DFT results

| formula | symmetry | functional | remark | bulk modulus B0 [GPa] | lab value |
|---|---|---|---|---|---|
| Li2BiAsO6 | R3 | PBE | - | 61 | - |
| Mn2PtNi | Pmmm | LDA | doubtful | 286 | - |
| zinc blende ZnO | - | PBE | - | 129 | ZnO (wurtzite, P63mc): bulk modulus = 144 GPa (single crystal, average computed from measured stiffnesses) |
| Zr3SnO8 | R-3 | PET-OMAD-S (machine-learned potential) | - | 216 | - |
| ScInGa2N4 | Pm | PBEsol | doubtful | 158 | - |
| BaSeS | Cc | PET-MAD-S 1.6 (machine-learned potential) | - | 34 | - |
| CuAu-ordered AgInSe2 | - | MACE-MPA-0 (machine-learned potential) | - | 41 | AgInSe2 (chalcopyrite, I-42d): bulk modulus = 42 GPa |
| YScIn2N4 | C2/m | PBEsol | - | 181 | - |